Calculated properties

HSE06 predicts that the B(Si)-Ge(Si) complex in alpha-quartz SiO2 [P3_221, No. 154] (charge 0, spin 1/2, about C1 symmetry, nucleus: Si with 4 O at 1.61 Å, 4.26 Å from the atom with the most spin) has a N↑ − N↓ in the atom's Voronoi cell of 0.000 electrons. RPBE//rev-vdW-DF2 predicts that dissociation of adsorbed CH3CHCH2 into CH3CHCH* and H* on Si-terminated t-WSi2(112) (tetragonal) (remark: not checked against measurements) has a ΔE of reaction with adsorbates at infinite separation of -0.28 eV. r2SCAN+rVV10//rev-vdW-DF2 gives the reaction Ru(tmm)(CO)3* → Ru(tmm)(CO)2* + CO* on Ru(10-15) (tmm: trimethylenemethane) (remark: the same calculation in rev-vdW-DF2 missed its lab check; an earlier saddle may be higher; it probably has a faster way to split; the saddle is mainly another motion than the bond's breaking) an activation energy from the adsorbed reactant of 0.13 eV and an ETS relative to the gas-phase reactant of -5.29 eV. optB88-vdW//rev-vdW-DF2 gives flake-C10 adsorbed on Mo(110) (flake-C10: two fused rings of six bare carbon atoms) (remark: the same calculation in rev-vdW-DF2 missed its lab check) a formation energy referenced to gas-phase CH4 and H2 of 13.09 eV. r2SCAN predicts that W [Im-3m] (in compression along [110], other stresses relaxed) has a dilatation ΔV/V0 at an applied compressive strain of 11.2% of -2.4 %, a dilatation ΔV/V0 at an applied compressive strain of 12% of -2.3 %, a dilatation ΔV/V0 at an applied compressive strain of 12.5% of -2.1 %, a dilatation ΔV/V0 at an applied compressive strain of 13% of -1.8 % and a dilatation ΔV/V0 at an applied compressive strain of 14% of -0.9 %. rev-vdW-DF2 gives the (001) surface of orthorhombic nickel silicide Ni2Si [Pnma, No. 62] (outer planes as cut: Ni/Ni/Si/Ni at depths of 0.0/0.9/1.2/1.9 Å, axes: 5.0 × 3.7 × 7.0 Å) (remark: not checked against measurements) a surface energy per unit area (at mid-range chemical potentials) of 2.73 J/m², a surface energy per unit area (Si-poor limit) of 2.55 J/m² and a surface energy per unit area (Si-rich limit) of 2.91 J/m². r2SCAN predicts that F on O's site in amorphous InGaZnO4 of low density (5.53 g/cm³) (at an O site originally bonded to Ga at 1.85 Å, Zn at 1.87 Å, Zn at 1.97 Å, Fermi level at the conduction band minimum, against ½F2 and ½O2) (remark: a learned potential made the glass; not checked against measurements; one site in one model) has an E^f (q = +1) of -1.61 eV. r2SCAN gives the Σ17 (223) symmetric tilt CSL boundary about the [1-10] axis in fcc Ir a maximum interstitial hole radius (hole center to nearest nucleus) of 2.10 Å. ωB97X-D3(BJ) gives gaseous Cu(NH2)⁻ (doublet, anion of: amidocopper) a zero-point energy EZP of 0.627 eV. PBE0-D3(BJ) on r2SCAN+rVV10 geometries predicts that the reaction Ge-S + HF → Ge-F + H-S of one molecule with one Ge-S bond in GeS2 (amorphous) (reaction at the bond whose TS lies lowest of those examined) (remark: barely checked against measurements; a learned potential made the glass; probably about 0.2 eV too low, to judge by coupled cluster on molecules; the molecule may have easier ways to react; a higher saddle may lie on the way) has a ΔE‡ relative to the molecule's lowest minimum beside the bond of 0.11 eV. PBE0-D3(BJ)//ωB97X-D3(BJ) predicts that electron-impact dissociative attachment of HfClBr gas forming HfBr and Cl⁻ (remark: not checked against measurements) has a thermochemical threshold Eth(0 K) of 1.77 eV. PBEsol on HSE06 geometries gives O on N's site next to a vacancy of Si in Si2N2O [Cmc21] (charge 0, spin 1/2, about C1 symmetry, nucleus: N with 1 N at 1.39 Å and 2 Si at 1.79 to 1.89 Å, 1.39 Å from the atom with the most spin) an isotropic hyperfine parameter A_iso of ¹⁴N of 8.68 MHz, a ¹⁴N anisotropic hyperfine constant b (A∥ = a + 2b) of 16.6 MHz, a ¹⁴N quadrupole coupling constant e²qQ/h of 4.17 MHz and a N↑ − N↓ in the atom's Voronoi cell of 0.327 electrons. HSE06 on r2SCAN geometries predicts that ruthenium interstitial in amorphous In2O3 (lowest-energy site per supercell, averaged over supercells) (remark: not checked against measurements; a learned potential made the glass; charge or spin leaves the guest in some cells; an electronic state is unsure; a charge between them is left out, as it didn't stay on the guest) has a transition level ε(0/4+) measured from the VBM of 2.00 eV. r2SCAN predicts that Co diffusion via vacancies in cubic hafnium nitride HfN [Fm-3m, No. 225] (at a N lattice site with a paired N vacancy, rich limits bounded by the pure elements or by spontaneously forming vacancies, no competing compounds included) (remark: this method missed its lab check; diffusion in real samples may be far faster) has a diffusion activation energy at the equilibrium vacancy concentration under Hf-rich conditions of 2.96 eV and a diffusion activation energy at the equilibrium vacancy concentration under N-rich conditions of 3.84 eV. ωB97X-D3(BJ) predicts that gaseous MoCl4(NMe2)⁺ (singlet, cation of: tetrachloro(dimethylamido)molybdenum) has a largest ∠Cl–Mo–N of 118 deg. HISS gives Pt on Si's site next to Zn on Si's site in diamond cubic Si [Fd-3m] (net spin 0 μB at charge 0 and 1 μB at charge -1) (remark: such barriers missed their lab check, and real ones can be far lower) a Marcus electron-capture barrier, q = 0 of 0.05 eV and a nonradiative hole capture barrier in the Marcus approximation, charge state -1 before capture of 1.17 eV. RPBE//rev-vdW-DF2 gives the reaction CH2* → CH* + H* on Si-terminated C49-TiSi2(021) (axes a < c < b) an activation energy from the adsorbed reactant of 0.87 eV. B2GP-PLYP-D3(BJ)//ωB97X-D3(BJ) gives the gas-phase dissociative ionization e⁻ + Mo(CO)4(NMe3) → Mo(CO)3(NMe3)⁺ + CO + 2 e⁻ (remark: not checked against measurements) a thermochemical threshold Eth(0 K) of 8.71 eV. HSE06 predicts that Be(Hf) in monoclinic HfO2 (charge state -2, Be relaxed off-center, resembling an interstitial–vacancy pair) has a beryllium–oxygen separation for the 4th closest O in the combined coordination environment of Be and its unrelaxed site of 2.94 Å, a stretching constant k(Be–O) for the 4th nearest O among atoms neighboring Be or its starting site of -1.1 eV/Å², a beryllium–oxygen separation for the 5th closest O in the combined coordination environment of Be and its unrelaxed site of 3.06 Å, a stretching constant k(Be–O) for the 5th nearest O among atoms neighboring Be or its starting site of -1.2 eV/Å², a length of the 6th to 7th shortest Be···O contacts among O atoms neighboring Be or its site before relaxation of 3.08 Å and a stretching constant k(Be–O) for the 6th–7th nearest O among atoms neighboring Be or its starting site of -0.9 eV/Å². r2SCAN+rVV10//rev-vdW-DF2 predicts that the reaction MoCl5* → MoCl4* + Cl* on Si-terminated Mo3Si(110) (remark: the same calculation in rev-vdW-DF2 missed its lab check; the saddle has no imaginary mode on a rigid slab; it probably has a faster way to split) has an activation energy from the adsorbed reactant of 0.35 eV and an ETS relative to the gas-phase reactant of -3.54 eV. LDA gives rs-AlN with 4.17 cation% Zn and 2.08 cation% Ta (fully relaxed Al45Zn2TaN48 supercell, one special quasi-random structure) (remark: the same calculation in r2SCAN+rVV10 missed its lab check) a ΔE relative to wurtzite of 208.2 meV per formula unit. RPBE predicts that Mo3 cluster on Ag(111) (best structure from the search, no reaction with the substrate) (remark: the same calculation in r2SCAN+rVV10 missed its lab check) has a −E_form per atom of the adsorbed cluster, relative to isolated adatoms (positive = stable) of 1.69 eV, a ΔE for detaching one adatom to infinite separation on the surface of 2.19 eV, an E/atom above the bulk metal of 2.52 eV and a cluster binding energy per atom with respect to atoms in vacuum (> 0 if bound) of 3.13 eV. ωB97M-V//r2SCAN+rVV10 predicts that trisilylamine adsorbed on amorphous Al2O3 with 7.2 F per nm² (coverage 0.90 per nm², intact) (remark: not checked against measurements; one small patch, and a learned potential made the glass; the surface is metastable, as it has a lower form) has an adsorption energy, negative when adsorption is favourable of -1.36 eV. r2SCAN+rVV10 predicts that the reaction InCl3(NH3)* + NH3(g) → InCl3(NH3)2* at a top In atom (originally bonded to 5 O) on bare bixbyite In2O3(111) (1.78 nm² cell) (remark: not checked against measurements; a state may be metastable) has a reaction energy of the ligand's uptake of -1.30 eV. PBEsol on r2SCAN+rVV10 geometries gives a Pca2_1 ZrO2 (100) slab in vacuum (6 cation layers) (polar axis along c, in-plane lattice parameters relaxed, areas refer to the as-cut cell, clean surfaces) (remark: not checked against measurements) a parent-crystal ΔE vs. bulk monoclinic (P21/c) of 52.3 meV per cation. ωB97M-V/SMD//B3LYP-D4 with no outer waters gives the formation of [Cu(C2H4N4)(OH)(H2O)3]⁺ from [Cu(H2O)6]²⁺ and C2H3N4⁻ with release of 2 H2O in aqueous solution (ligand, in any protonation state: 3-amino-1,2,4-triazole) (remark: this method missed its lab check; the method's mean absolute error on like measurements is 8.1 log units) a log K for binding at 25 °C of 15.4 and a ΔG° of reaction at 25 °C of -88.1 kJ mol⁻¹. ωB97M-V//ωB97X-D3(BJ) gives gaseous SnCl2(OH)2 (name: dichlorodihydroxotin) a Sn(5s) character of the attached electron's orbital at the anion's equilibrium geometry of 32 %, a Cl(3p) character of the attached electron's orbital at the anion's equilibrium geometry of 32 %, a Sn(5p) character of the attached electron's orbital at the anion's equilibrium geometry of 18 %, an O(2p) character of the attached electron's orbital at the anion's equilibrium geometry of 12 %, an excess-electron orbital weight outside the occupied free-atom shells (relaxed anion) of 4 % and an RMS radius of the excess-electron orbital in the relaxed anion of 2.2 Å. harmonic transition-state theory on r2SCAN+rVV10//rev-vdW-DF2 gives the reaction AlHCl* → AlCl* + H* on Al/Rh-terminated RhAl(110) (remark: the same calculation in rev-vdW-DF2 missed its lab check on barriers; a bond is so stretched that an adsorbate may be little more than its pieces) a log₁₀ of the forward rate constant kf (s⁻¹) at 200 °C of 13.0, a log₁₀ of the forward rate constant kf (s⁻¹) at 300 °C of 13.0 and a log₁₀ of the forward rate constant kf (s⁻¹) at 400 °C of 13.0. B2GP-PLYP-D3(BJ)//ωB97X-D3(BJ) predicts that gaseous HfCl3(OAc) (name: (acetato)trichlorohafnium) (remark: not checked against measurements) has a vertical IE of 11.33 eV, an IE_ad of 10.34 eV, an electron affinity at the fixed neutral geometry of 0.25 eV, an EA (adiabatic) of 0.80 eV and a vertical detachment energy (VDE) of the anion of 2.30 eV. HSE06-D3(BJ)//r2SCAN+rVV10 predicts that the reaction Mn* + 2 Cl* + 2 PMe3(g) → Mn vacancy + MnCl2(PMe3)2(g) at a top Mn atom (originally bonded to 5 Cl) on MnCl2(10-14) (1.58 nm² cell) (remark: not checked against measurements) has a ΔE_overall per atom removed of 0.77 eV. r2SCAN predicts that S(Si) in 4H-SiC [P6_3mc, No. 186] (at the k site of Si, total magnetic moment 1 μ_B for q = -1 and 0 μ_B for q = -2) (remark: one charge would lose its carrier to a band; such energies were too low in their lab check) has an optical ionization energy (vertical) for electron detrapping from charge -2 of 0.33 eV and a vertical luminescence energy for valence-band hole capture, initial defect charge -2 of 2.27 eV. HSE06 predicts that AlN (wurtzite), Zn content 8.33% and Hf content 8.33% of cation sites (fully relaxed Al40Zn4Hf4N48 supercell, one special quasi-random structure) has an ε11^S (static, ⊥ c) of 8.48 and a static k value along c at fixed strain of 11.34.